Computed values

## VMnKCl6 (P312, No. 149)
HSE06 hybrid DFT results
computed smallest direct gap: 2.65 eV

## AlInAg2Se4 (I-4, No. 82)
HSE06 hybrid DFT results
computed smallest direct gap: 1.61 eV
computed band gap with SOC: 1.57 eV

## C16H12CoO6 (P21/c, No. 14)
HSE06 hybrid DFT results
computed smallest direct gap: 3.26 eV

## Nb2LiNaSe4 (P-3m1, No. 164)
HSE06 hybrid DFT results
computed smallest direct gap: 1.59 eV
computed band gap with SOC: 0.97 eV